Task: estimate the LAK on r2SCAN geometries result for Ge (Fd-3m) with V on 3.12% of the Ge sites (1.4×10²¹ cm⁻³) (periodic array of neutral dopants, at the undoped r2SCAN lattice, no spin-orbit coupling, conduction band edge taken at L) (remark: not checked against measurements).
Answer: proportion of the CBM wavefunction residing on V 3.9 % and energy of the minority-spin conduction band edge relative to the majority-spin edge 0.030 eV